| Formula | Space group | Case | Method | Remark | Result | experimental value |
|---|---|---|---|---|---|---|
| YGdN<sub>2</sub> | P4/mmm, no. 123 | - | PET-OMat-S (machine-learned potential) | - | incompressibility 149 GPa | - |
| Bi<sub>4</sub>SSe<sub>3</sub>Te<sub>2</sub> | C2/m, no. 12 | - | PET-MAD-S 1.6+D3(BJ) (machine-learned potential) | - | frequency of the lowest Γ-point optical mode (negative values denote imaginary frequencies) 37.25 cm^-1 | - |
| t-HfO<sub>2</sub> | - | (101) surface, film thickness 8.8 Å | r2SCAN | doubtful: it includes the strain energy of another functional's geometry | specific surface energy 1.33 J m⁻² | - |
| Ni<sub>5</sub>Pd | - | thin (100)-oriented layer, roughly 8 Å in thickness, a {110} face of the cubic parent, outermost nickel substituted with platinum | PBEsol | - | DOS near E<sub>F</sub> (about ±0.2 eV) 1.502 states/eV per atom; spin polarisation near the Fermi level -54.77 %; maximum local spin moment 0.802 μB | - |
| cubic TiSrO<sub>3</sub> | Pm-3m, no. 221 | H<sub>i</sub><sup>0</sup>, cell size N<sub>atoms</sub> = 40 | revPBE | - | calculated largest energy gap near the Fermi level 0.900 eV; calculated HOMO-LUMO gap 0.469 eV | undoped TiSrO3 (Pm-3m): band gap = 3.2 eV (298 K) |
| chalcopyrite AlCuSe<sub>2</sub> | - | (110) surface, film thickness 3.9 Å | PBE+D3(BJ) | doubtful: it includes the strain energy of another functional's geometry | specific surface energy 0.54 J m⁻² | - |
| Sr<sub>3</sub>LiAsO<sub>6</sub> | R-3c, no. 167 | - | PBEsol | - | Debye characteristic temperature from elastic data 480.9 K | - |
| TiZrO<sub>4</sub> | Pmma, no. 51 | (100) surface, film thickness 9.7 Å | PBEsol | - | conduction band minimum below the vacuum level 4.21 eV | - |
| Co<sub>4</sub>NbTa | F-43m, no. 216 | Al<sub>Co</sub>, 1/16 substitution | PBE | - | cell length a 6.746 angstrom; mean dopant–neighbour distance over the 6 closest atoms 2.397 angstrom; relative change in mean atomic volume 1.079 % | - |
| MoTiZrHfSi<sub>8</sub> | P2, no. 3 | - | SevenNet-0 (machine-learned potential) | - | ΔE<sub>f</sub> -0.56 eV atom⁻¹ | - |
| CoIrSi<sub>2</sub> | P2<sub>1</sub>, no. 4 | - | PBEsol | - | V/N 12.0 Å3/atom | - |
| TcReAg2O8 | I-4 | - | PBE | - | V/N 14.8 Å3/atom | - |
| Mn2CuSn | Ama2 | (100) surface, 4.3 Å film | LDA | - | magnetic moment per atom 1.86 μB per atom | - |
| orthorhombic MoO<sub>3</sub> | - | 2D sheet, 2 monolayers | HSE06@PBE | - | conduction band minimum below the vacuum level 6.30 eV | MoO3 (Pnma): electron affinity = 6.4 eV |
| Li2SrNb2O7 | Cmcm | - | PBEsol | - | effective mass of electrons 0.45 m_0 | - |
| AlScN<sub>2</sub> | R3m, no. 160 | - | PBE | - | V/N 12.6 Å3/atom | - |
| MoPt2-type VPt2 | Immm | (001) surface, 12.6 Å film | r2SCAN+rVV10 | doubtful: it includes the strain energy of another functional's geometry | specific surface energy 2.80 J m⁻² | - |
| Ga<sub>3</sub>AsSb<sub>2</sub> | P3m1, no. 156 | (11-20) surface, film thickness 8.6 Å | PBE | - | IP 4.68 eV | - |
| LiOH | P4/nmm | sheet, 1 layer | PBE+D3(BJ) | - | calculated bandgap energy 3.94 eV | - |
| MgSiO<sub>3</sub> | C2/m, no. 12 | (100) surface, film thickness 20.7 Å | LDA | doubtful: it includes the strain energy of another functional's geometry | specific surface energy 1.66 J m⁻² | - |
| Cd<sub>3</sub>Ta | P4/mmm, no. 123 | W<sub>Ta</sub>, doped at 1 in 8, biaxially strained by +0.5% in the (001) plane | WC | - | DOS near E<sub>F</sub> (about ±0.4 eV) 0.365 states/eV per atom | - |
| rock-salt PbTe | Fm-3m, no. 225 | (001) surface, film thickness 16.4 Å | RPBE | - | calculated minimum direct energy gap 0.963 eV | bulk PbTe (rocksalt, Fm-3m): smallest direct gap = 0.32 eV (300 K, direct) |
| Sn2GeSeTe2 | P3m1 | (11-20) surface, 8.7 Å film | WC | doubtful: it includes the strain energy of another functional's geometry | specific surface energy 0.39 J m⁻² | - |
| ScInN2 | P4/mmm | (110) surface, 11.4 Å film | PBE | doubtful: it includes the strain energy of another functional's geometry | specific surface energy 0.79 J m⁻² | - |